ordered ZrTa$_{0.25}$Nb$_{0.75}$N$_{2}$ (No. 38), neutral N vacancy (next to 1 Nb, 1 Ta and 4 Zr), supercell of 32 atoms by HSE → D(E) averaged from about 0.4 eV below to about 0.4 eV above E$_{F}$ 0.318 states/eV per atom
TaIr (No. 51), Pt-for-Ta substitution (site 2 of 2), substitution level 1/12 by SG4 → D(E) averaged from about 0.4 eV below to about 0.4 eV above E$_{F}$ 0.699 states/eV per atom